HSE06 at r²SCAN's lattice predicts that an aluminum-on-silicon substitution next to a carbon interstitial (Al_Si–Cᵢ) in 4H-SiC (4H polytype, charge -1, Cs symmetry, local vibrational mode: the 2nd highest of 2, in a phonon gap) (remark: its lab check passed, but had no case like this) has a harmonic wavenumber of 661 1/cm.
scalar-relativistic LDA predicts that a free pair of neutral vanadium and bromine atoms (lowest state found, classical two-body scattering using the repulsive portion of V(R), COM collision energy) (remark: not checked against measurements) has a σm at 100 eV of 3.89 Å², a σm at 300 eV of 2.39 Å², a σm at 1000 eV of 1.22 Å² and a σm at 3000 eV of 0.601 Å².
r²SCAN+rVV10 predicts that a gain peak (mostly the C-H stretch of CH3 bonded to N) in the infrared difference spectrum (after less before, reacting groups only, field normal to the surface, 20 cm-1 line width) of the step Hf(NEtMe)4 → Hf(NEtMe)3* + NEtMe* on pristine (0001) face of beta-Si₃N₄ (1.5 nm² supercell) (remark: not checked against measurements; the product may have lower forms) has a gain in integrated IR intensity per cell, taken as that of one line of matching height of 17 km/mol.
r²SCAN on r²SCAN+rVV10 geometries predicts that a surface O atom (bonded to H and In, and to Al of the adsorbate; 0.3 Å above the adsorbate-free surface's top heavy atom) beside the adsorbed product of the step O-AlMe2* + H2O → O-AlMe(OH)* + CH4 (earlier: AlMe3 monomer binds at O-H and loses Me as CH4) on amorphous InGaZnO₄ surface at a coverage of 6.9 OH per nm² (adsorption density 0.86 nm⁻²) (remark: one small patch, and a learned potential made the glass; the surface is metastable, as it has a lower form; the product may have lower forms) has a ground-state Bader charge of O of -1.40 e and a Bader charge of O with the core hole (hole charge included) of -0.82 e.
r²SCAN+rVV10 predicts that a surface O atom (bonded to 3 Al, and to Zr of the adsorbate; level with the adsorbate-free surface's top heavy atom) beside intact adsorbed ZrCp(NMe2)3 on bare alpha-Al₂O₃ (0001) (adsorption density 0.73 nm⁻²) (remark: partly dissociated, with a bond stretched by over 18%; at best metastable, as a reacted form is lower) has a d_min(O–Al) of 1.81 Å, a distance from O to its farthest bonded Al neighbor of 2.10 Å and a surface–adsorbate O–Zr bond length of 2.11 Å.
ωB97M-V//r²SCAN+rVV10 gives the etch step (*O)SiF3 + HF(g) → *OH + SiF4(g) (HF breaking the last Si-O back bond; once the site has reacted with 2 HF) on amorphous SiO₂ surface with 4.1 OH nm⁻² (Si site with initial d(Si–F) = 1.56, 1.57, 1.57 Å and d(Si–O) = 1.60 Å, 1.45 nm² supercell) (remark: not checked against measurements; a better way to the gas may need less; one patch of a glass that a learned potential made; one site of one small amorphous model; the surface is metastable, as it has a lower form) an energy change on desorption of the gaseous product of 0.38 eV.
RPBE//rev-vdW-DF2 predicts that the loss of one H atom from adsorbed CH₃CH(CH₃)O to the W(110) surface, leaving CH₃C(CH₃)O* and H* has an Ea from the adsorbed reactant of 0.98 eV.
RPBE//rev-vdW-DF2 gives MoOF₄ (P2₁/c, #14) (remark: not checked against measurements; has imaginary modes) a harmonic enthalpy of formation at 298 K from solid Mo, O₂ gas at 1 bar and F₂ gas at 1 bar of -2.362 eV/atom.
transition-state theory on HSE06-D3(BJ)//r²SCAN+rVV10 predicts that tetrakis(dimethylamido)hafnium adsorbed on a full inhibitor layer of butylphosphonic acid (bound by BuPO3H2 + OH* → PC4H10O3* + H2O; 3.3 per nm²) on a-HfO₂ with a surface OH coverage of 6.7 per nm² (1.19 nm² supercell, gas pressure 10 Pa) (remark: not checked against measurements; one patch of a glass that a learned potential made; with estimated vibrations) has a log10 θeq of the intact molecule at 250 °C, neglecting reactions of -8.4.
r²SCAN+rVV10 predicts that the reaction GeH4 → GeH3* + H* (opening one of the surface's Si-Ge bonds) on Si₀.₅Ge₀.₅(100)-2×1 surface with one hydrogen atom bonded to each end of every dimer (1.22 nm² surface unit cell) (remark: this method missed its lab check on barriers; one random arrangement of the alloy) has a ΔE‡ (from the adsorbed state) of 2.10 eV and a transition-state energy relative to the separated reactants of 1.89 eV.
harmonic transition-state theory on optB88-vdW//rev-vdW-DF2 predicts that Ta(HI)NI₃* → TaNI₃* + HI* on the N-terminated ε-TaN(101̄1) surface (remark: the same calculation in rev-vdW-DF2 missed its lab check on barriers; the path may rise further; only an estimate, as no saddle converged) has a base-10 logarithm of the forward reaction rate constant in s⁻¹ at 200 °C of 12.2, a base-10 logarithm of the forward reaction rate constant in s⁻¹ at 300 °C of 12.2, a base-10 logarithm of the forward reaction rate constant in s⁻¹ at 400 °C of 12.2 and a log10(k_rev/s⁻¹) at 300 °C, per site at unit coverages of -3.2.
r²SCAN + transition-state theory with a kT/h prefactor predicts that an N vacancy near the Si₃N₄/polar-GaN interfaces (3.9 Å into the GaN from interface 1, the Ga face, (0001), of GaN against Si3N4, total charge +2, reaction: H in the N vacancy → the vacancy + H on a nearby anion) (remark: one path at one site in one model; a higher saddle may be missing; the products have a lower arrangement; not checked against measurements) has a log10 of the backward rate constant in s⁻¹, including ZPE correction, at 125 °C of 2.5 and a log10 of the backward rate constant in s⁻¹, including ZPE correction, at 400 °C of 7.0.